Calculated properties

PbInAu3 (0001) surface in P-3m1 by r2SCAN+rVV10 => surface energy γ 0.4 J/m^2
Cu3Mn4As4 in I-42m by DFT-r2SCAN => V/N 16 Å³ per atom
K2NiF4-type ZnRb2F4 by DFT-HSE06 => computed band gap 6.8 eV
CsBrF in I4/mmm by DFT-r2SCAN => density ρ 4.13 g/cc, energy relative to the most stable decomposition products -19 meV/atom
AlYO3 in R-3c by BEEF-vdW => formation energy -3.3 eV/atom; vs lab value: AlYO3 (perovskite, Pnma): formation enthalpy = -1813.4 kJ/mol (298 K)
Tl2Sb4O9 in P3 by r2SCAN+rVV10 => net magnetization 0.0 μB per atom
Rb6B16N16Te3 in P312 by DFT-r2SCAN => density ρ 2.63 g/cc, energy relative to the most stable decomposition products 37 meV/atom, energy of cohesion 5.86 eV/atom
CsBiO2 in C2/c by DFT-r2SCAN => computed band gap 2.7 eV